DFT results

Compound, Theory, Remark, Result
amorphous Sc0.6Mg0.4O1.3 on 4H-SiC, r²SCAN with hybrid band edges, a learned potential made the glass; this method failed a lab check: barrier for electrons, conduction band offset (barrier for electrons) 0.695 eV
P63/mmc Ti2AlC(0001) on R-3m KErTe2(10-14), r²SCAN+rVV10 with HSE06 band edges, this method failed a lab check: a barrier's change between two metals on one substrate; 4f levels left out, φ_Bn 0.22 eV; φ_Bp 1.43 eV